Calculated properties

Crystal; Symmetry; Theory; Remark; Result
Sc2ZnGa; P4/mmm; PET-OMAD-S (machine-learned potential); -; "shear modulus (Hill average) 45.20 GPa; Young's modulus (Hill average) 114.1 GPa; elastic constant C11 160.6 GPa; elastic constant C12 13.03 GPa; elastic constant C13 65.66 GPa; elastic constant C33 108.3 GPa"
LiInSn2O6; R3, no. 146; PBEsol; -; "shear modulus (Hill average) 74.73 GPa; Young's modulus (Hill average) 191.1 GPa; elastic constant C11 253.7 GPa; elastic constant C12 105.6 GPa; elastic constant C13 90.06 GPa"
Al6P3AsSb2; P3m1, no. 156; PET-MAD-S 1.6 (machine-learned potential); -; "shear modulus (Hill average) 37.25 GPa; Young's modulus (Hill average) 94.43 GPa; elastic constant C11 117.4 GPa; elastic constant C12 45.84 GPa; elastic constant C13 34.17 GPa; elastic constant C33 146.8 GPa"
TiNbN2; Pmma, no. 51; PET-OMat-S (machine-learned potential); -; "shear modulus (Hill average) 142.3 GPa; Young's modulus (Hill average) 365.5 GPa; Poisson's ratio (Hill average) 0.284; longitudinal speed of sound in a polycrystal 8.326 km/s; transverse speed of sound in a polycrystal 4.573 km/s; elastic Debye temperature 697.7 K"
LiSc2NbO6; R3, no. 146; MACE-MPA-0 (machine-learned potential); -; "shear modulus (Hill average) 58.22 GPa; Young's modulus (Hill average) 144.3 GPa; elastic constant C11 211.2 GPa; elastic constant C12 83.61 GPa; elastic constant C13 34.51 GPa; elastic constant C33 136.7 GPa"
ScNi2P2; P-3m1, no. 164; PET-OMat-S (machine-learned potential); -; "shear modulus (Hill average) 53.11 GPa; Young's modulus (Hill average) 140.6 GPa; elastic constant C11 206.9 GPa; elastic constant C12 95.42 GPa; elastic constant C13 94.10 GPa; elastic constant C33 214.3 GPa"
LaCuHfS4; Imma, no. 74; PBEsol; -; "shear modulus (Hill average) 29.24 GPa; Young's modulus (Hill average) 75.68 GPa; Poisson's ratio (Hill average) 0.294; longitudinal speed of sound in a polycrystal 4.309 km/s; transverse speed of sound in a polycrystal 2.326 km/s; elastic Debye temperature 274.4 K"
CaLaZnSbO6; Cm; r2SCAN; -; "shear modulus (Hill average) 54.40 GPa; Young's modulus (Hill average) 145.7 GPa; Poisson's ratio (Hill average) 0.339; longitudinal speed of sound in a polycrystal 6.019 km/s; transverse speed of sound in a polycrystal 2.971 km/s"
NiCu3; Pmmm, no. 47; PET-OMAD-S (machine-learned potential); -; "shear modulus (Hill average) 58.96 GPa; Young's modulus (Hill average) 158.1 GPa; Poisson's ratio (Hill average) 0.341; longitudinal speed of sound in a polycrystal 5.101 km/s; transverse speed of sound in a polycrystal 2.505 km/s; elastic Debye temperature 376.4 K"
CsYCdBr6; P312, no. 149; PBEsol; -; "shear modulus (Hill average) 4.36 GPa; Young's modulus (Hill average) 11.71 GPa; elastic constant C11 23.44 GPa; elastic constant C12 11.98 GPa; elastic constant C13 9.61 GPa"
WMoO6; R3m; N12; -; "shear modulus (Hill average) 40.61 GPa; Young's modulus (Hill average) 110.8 GPa; elastic constant C11 207.7 GPa; elastic constant C12 110.2 GPa; elastic constant C13 97.41 GPa"
LaSeF; R-3m; PET-MAD-S 1.6 (machine-learned potential); -; "shear modulus (Hill average) 23.13 GPa; Young's modulus (Hill average) 59.20 GPa; elastic constant C11 85.76 GPa; elastic constant C12 22.97 GPa; elastic constant C13 18.89 GPa; elastic constant C33 112.0 GPa"
Ta2InC; R3m, no. 160; PET-OMAD-S (machine-learned potential); -; "shear modulus (Hill average) 90.75 GPa; Young's modulus (Hill average) 231.8 GPa; elastic constant C11 288.7 GPa; elastic constant C12 99.70 GPa; elastic constant C13 123.4 GPa; elastic constant C33 289.5 GPa"
RaB2H6; R3m, no. 160; PET-MAD-S 1.6 (machine-learned potential); -; "shear modulus (Hill average) 7.42 GPa; Young's modulus (Hill average) 20.02 GPa; elastic constant C11 40.07 GPa; elastic constant C12 24.69 GPa; elastic constant C13 18.00 GPa; elastic constant C33 20.04 GPa"
RbOsF6; R-3m, no. 166; PBEsol; -; "shear modulus (Hill average) 6.46 GPa; Young's modulus (Hill average) 16.85 GPa; elastic constant C11 26.40 GPa; elastic constant C12 12.12 GPa; elastic constant C13 6.53 GPa; elastic constant C33 26.07 GPa"
Au2SnSb; R3m, no. 160; MACE-MPA-0 (machine-learned potential); -; "shear modulus (Hill average) 9.38 GPa; Young's modulus (Hill average) 26.87 GPa; elastic constant C11 73.50 GPa; elastic constant C12 59.76 GPa; elastic constant C13 63.94 GPa; elastic constant C33 82.11 GPa"
Li3LuBr6; R3, no. 146; SevenNet-l3i5 (machine-learned potential); -; "shear modulus (Hill average) 9.29 GPa; Young's modulus (Hill average) 24.02 GPa; elastic constant C11 32.78 GPa; elastic constant C12 13.31 GPa; elastic constant C13 11.40 GPa; elastic constant C33 36.28 GPa"
RbBa2AgBr6; R3; MACE-MPA-0 (machine-learned potential); -; "shear modulus (Hill average) 3.30 GPa; Young's modulus (Hill average) 9.28 GPa; elastic constant C11 23.74 GPa; elastic constant C12 16.27 GPa; elastic constant C13 14.35 GPa; elastic constant C33 16.40 GPa"
In4Ga3As7; R3m, no. 160; PBEsol; -; "shear modulus (Hill average) 30.65 GPa; Young's modulus (Hill average) 78.50 GPa; elastic constant C11 104.1 GPa; elastic constant C12 38.66 GPa; elastic constant C13 33.45 GPa; elastic constant C33 117.9 GPa"
TlInBr2Cl; P1, no. 1; PET-OMAD-S (machine-learned potential); -; "shear modulus (Hill average) 4.95 GPa; Young's modulus (Hill average) 13.62 GPa; highest zone-centre vibration of the computed cell 218.3 cm⁻¹; energy of mixing from TlInCl3 and TlInBr3 in the R3 structure 1.795 meV/atom; Poisson's ratio (Hill average) 0.376; longitudinal speed of sound in a polycrystal 2.220 km/s"
Ga7P2Bi3Sb2; R3m, no. 160; PET-MAD-S 1.6 (machine-learned potential); -; "shear modulus (Hill average) 30.46 GPa; Young's modulus (Hill average) 76.04 GPa; elastic constant C11 92.34 GPa; elastic constant C12 30.28 GPa; elastic constant C13 25.27 GPa; elastic constant C33 106.8 GPa"
La2Ag2SiGa; P3m1, no. 156; PET-OMat-S (machine-learned potential); -; "shear modulus (Hill average) 21.82 GPa; Young's modulus (Hill average) 58.58 GPa; elastic constant C11 107.7 GPa; elastic constant C12 61.21 GPa; elastic constant C13 47.77 GPa; elastic constant C33 62.29 GPa"
KLiTlSb; R3m, no. 160; PBEsol; -; "shear modulus (Hill average) 9.02 GPa; Young's modulus (Hill average) 23.15 GPa; elastic constant C11 38.98 GPa; elastic constant C12 14.48 GPa; elastic constant C13 10.97 GPa"
wurtz-stannite Ag2CdSiS4; -; PET-OMAD-S+D3(BJ) (machine-learned potential); -; "shear modulus (Hill average) 16.38 GPa; Young's modulus (Hill average) 45.49 GPa; Poisson's ratio (Hill average) 0.389; longitudinal speed of sound in a polycrystal 4.314 km/s; transverse speed of sound in a polycrystal 1.840 km/s; elastic Debye temperature 225.2 K"
KHgF; P4/nmm, no. 129; PET-MAD-S 1.6 (machine-learned potential); -; "shear modulus (Hill average) 7.11 GPa; Young's modulus (Hill average) 19.13 GPa; elastic constant C11 42.18 GPa; elastic constant C12 22.90 GPa; elastic constant C13 10.13 GPa; elastic constant C33 26.31 GPa"
AgAu3Al; Cm, no. 8; EAM (force field); doubtful: it relaxed to a cell whose proportions differ from the given one's by over 8%; "shear modulus (Hill average) 28.83 GPa; Young's modulus (Hill average) 80.72 GPa; highest zone-centre vibration of the computed cell 229.2 cm⁻¹; energy of mixing from Au4Al and Ag4Al in the I4/m structure -32.95 meV/atom; Poisson's ratio (Hill average) 0.400; longitudinal speed of sound in a polycrystal 3.476 km/s"
Na2Li4PSb; Pmm2, no. 25; PET-MAD-S 1.6 (machine-learned potential); -; "shear modulus (Hill average) 19.93 GPa; Young's modulus (Hill average) 46.79 GPa; Poisson's ratio (Hill average) 0.174; longitudinal speed of sound in a polycrystal 4.681 km/s; transverse speed of sound in a polycrystal 2.942 km/s; elastic Debye temperature 352.8 K"
Mg2Al2Se3Te2; P-3m1, no. 164; PET-OMAD-S+D3(BJ) (machine-learned potential); -; "shear modulus (Hill average) 21.37 GPa; Young's modulus (Hill average) 54.58 GPa; elastic constant C11 83.47 GPa; elastic constant C12 31.50 GPa; elastic constant C13 19.60 GPa; elastic constant C33 64.30 GPa"
Ta2SiGe; P2/m; PET-OMAD-S (machine-learned potential); -; "shear modulus (Hill average) 58.89 GPa; Young's modulus (Hill average) 158.8 GPa; Poisson's ratio (Hill average) 0.349; longitudinal speed of sound in a polycrystal 4.589 km/s; transverse speed of sound in a polycrystal 2.212 km/s; elastic Debye temperature 294.1 K"
MgCu2SiS4; I-42m, no. 121; PET-OMAD-S (machine-learned potential); -; "shear modulus (Hill average) 28.94 GPa; Young's modulus (Hill average) 77.57 GPa; elastic constant C11 108.2 GPa; elastic constant C12 71.72 GPa; elastic constant C13 68.67 GPa; elastic constant C33 95.16 GPa"
Ta8ZrNb3; C2/m, no. 12; PET-OMAD-S (machine-learned potential); -; "shear modulus (Hill average) 21.95 GPa; Young's modulus (Hill average) 62.92 GPa; highest zone-centre vibration of the computed cell 182.3 cm⁻¹; energy of mixing from Ta2Nb and Ta2Zr in the I4/mmm structure 10.79 meV/atom; Poisson's ratio (Hill average) 0.433; longitudinal speed of sound in a polycrystal 3.643 km/s"
BaAuZnGa2; I-4m2, no. 119; PET-MAD-S 1.6 (machine-learned potential); -; "shear modulus (Hill average) 25.89 GPa; Young's modulus (Hill average) 67.43 GPa; elastic constant C11 103.0 GPa; elastic constant C12 18.95 GPa; elastic constant C13 48.51 GPa; elastic constant C33 74.25 GPa"